Simulation summary

## rhombohedral LiGeSbTe3 (space group R3m)
r²SCAN, of the electrons alone, at long wavelengths results
birefringence: 1.896
refractive index: 4.610

## cubic Ir2ZnS4 (space group Fd-3m)
r²SCAN, of the electrons alone, at long wavelengths results
birefringence: 0.000
refractive index: 3.253